Calculated properties

| Compound | Space group | Method | Mean Bader charge on sodium atoms [e] | Mean Bader charge on copper atoms [e] | Mean Bader charge on manganese atoms [e] | Mean Bader charge on iodine atoms [e] |
|---|---|---|---|---|---|---|
| Na2CuMnI6 | R3 | r2SCAN+U+rVV10 | 0.86 | 0.48 | 1.21 | -0.57 |